DFT results

We ran r2SCAN on tetragonal Cu2F8Zn in P4/mcc, #124 and found that its splitting of the top two valence bands is 0.00 eV.
We ran HSE06 on triclinic C11H11BF2O3S in P-1, #2 and found that its theoretical bandgap energy is 3.00 eV.